Simulation summary

| Compound | Space group | System | Theory | Remark | Result |
|---|---|---|---|---|---|
| β-Ga2O3 | C2/m | F on O's site next to Li on Ga's site, charge +1, spin 1, on the Ga site with 4 O at a mean 1.84 Å and the O site with 3 Ga at a mean 1.91 Å, about Cs symmetry, nucleus: Ga with 6 O at 1.93 to 2.07 Å, 2.01 Å from the atom with the most spin, mean of 2 alike | PBEsol on HSE06 geometries | the sign means little, as η is near 1 | ⁶⁹Ga nuclear quadrupole coupling eQV_zz/h 10.3 MHz |
| Pt(111) (clean surface) | - | C atom (bonded to H and 2 C, and to Pt of the surface) of intact adsorbed hexafluoroacetylacetone (enol), surface coverage 0.94 nm⁻² | PBEsol ΔSCF on r2SCAN+rVV10 geometries | not checked against measurements | core-level C 1s binding-energy shift (relative to C bonded to H and 2 C in gaseous Hhfac, after adding the adsorbate-free surface's work function) -1.59 eV |